| crystal | symmetry | method | remark | ΔE (vs. Cm phase) [meV/atom] |
|---|---|---|---|---|
| MgZnO2 | P3m1 | r²SCAN+D3(BJ) | doubtful: it includes the strain energy of another functional's geometry | -0.710 |